Computed values

ordered PdIn<sub>0.5</sub>Al<sub>0.5</sub> (P4/mmm) | TPSS | formation energy per atom -0.7 eV/atom
Ag4 Cs1 K1 Rb2 S4 (C2/m) | r2SCAN meta-GGA | formation energy per atom -0.8 eV/atom
Pd1 Zr3 (Pm-3n) | r2SCAN meta-GGA | formation energy per atom -0.3 eV/atom
Br2 Ca1 Cl1 K1 (Cmcm) | DFT-LDA | formation energy per atom -2.4 eV/atom
ordered Ag<sub>2</sub>S<sub>0.5</sub>Se<sub>0.5</sub> (P4mm) | SCAN+rVV10 | formation energy per atom -0.1 eV/atom
Cd2 S3 Se2 Zn3 (R3m) | PET-OMat-S (machine-learned potential) | formation energy per atom -0.7 eV/atom
Au1 Ba2 Na1 O4 (P4/mmm) | HSE06 hybrid DFT | formation energy per atom -1.8 eV/atom
CsMgH2F (P4/mmm) | SOGGA | formation energy per atom -1.2 eV/atom
Bi2 Nb3 Ti1 V2 (I4mm) | r2SCAN meta-GGA | formation energy per atom 0.1 eV/atom
O7 Si2 V1 Zr1 (C2) | MS1 (remark: doubtful: it includes the strain energy of another functional's geometry) | formation energy per atom -2.9 eV/atom
Pd1 S2 Se1 Sn1 (C2/m) | DFT-LDA (remark: doubtful: it includes the strain energy of another functional's geometry) | formation energy per atom -0.4 eV/atom
NaLa2TaO6 (P21/c) | r2SCAN+D3(BJ)-ATM (remark: doubtful: it includes the strain energy of another functional's geometry) | formation energy per atom -3.4 eV/atom
LiBa2NbO6 (Fm-3m) | SOGGA (remark: doubtful: a missing or small moment may come from starting with too little spin, or none) | formation energy per atom -2.4 eV/atom
In1 Lu2 (P6<sub>3</sub>/mmc) | r2SCAN meta-GGA | formation energy per atom -0.4 eV/atom
Hf3C2F (P-3m1) | r2SCAN-L | formation energy per atom -1.3 eV/atom
Ge2 Si2 Ta1 Ti3 (Pm) | SevenNet-0 (machine-learned potential) | formation energy per atom -0.6 eV/atom